Simulation summary

formula; symmetry; functional; modulus of elasticity in shear [GPa]; Young's modulus of elasticity [GPa]
Mg₂InN; P6₃/mmc, hexagonal; r2SCAN; 23; 61
LaY2Mg2; Cmcm; r2SCAN; 19; 49